DFT results

| crystal | case | functional | remark | log10 of the uptake rate on hydroxylated Si over that on SiO2 (150 °C) | log10 of the uptake rate on hydroxylated Si over that on SiO2 (250 °C) | log10 of the uptake rate on hydroxylated Si over that on SiO2 (350 °C) |
|---|---|---|---|---|---|---|
| Si(100)-(2×1), with one OH and one H on each dimer, and every OH on the same side of the row versus amorphous SiO2 with 4.1 OH per nm² | initial uptake of HfCl4 with no inhibitor, precursor at 10 Pa | transition-state theory on ωB97M-V//r2SCAN+rVV10 (no better than guessing on published processes) | r2SCAN+rVV10 missed its lab check on sticking probabilities; first steps on ideal surfaces, not a film's selectivity; one patch of a glass that a learned potential made; the slab has a lower form; this approach missed its lab check on selectivity | 0.0 | 0.0 | -0.2 |